Q: What does PBEsol on HSE06 geometries give for the Ta–Mg complex (Ta_Hf–Mg_Hf) in monoclinic HfO2 (No. 14) (charge -2, spin 1/2, about C1 symmetry, nucleus: Hf with 7 O at 2.06 to 2.24 Å, 3.44 Å from the atom with the most spin) (remark: hardly checked against measurements for such a metal; the isotropic part lacks core polarization)?
A: The Hf-177 isotropic HFCC is 15.2 MHz and the ¹⁷⁷Hf anisotropic hyperfine parameter b (A∥ = a + 2b) is 0.74 MHz.